DFT-r2SCAN gives an interfacial As dangling bond backed by two Ga and one Al, with H added, in Al2O3 on As-terminated GaAs(001) (in the GaAs layer, 1.0 Å from its lower arsenic-terminated (001) boundary with Al2O3 (interface 2)) (remark: one site in one model; shallow levels aren't counted; a lower structure may be missing) a stable charge state for EF from EV to EC in GaAs of 0.00 e. HISS gives H_i near the HfO2/GaAs(001) interface with Ga termination (0.7 Å into the amorphous HfO2 from interface 2, the lower cation-terminated (001) face of GaAs against HfO2, bonded to 1 O at charge +1, bonded to 1 O at charge -1) (remark: one site in one model; shallow levels aren't counted) a stable charge state for EF from EV to EC in GaAs of 1 e.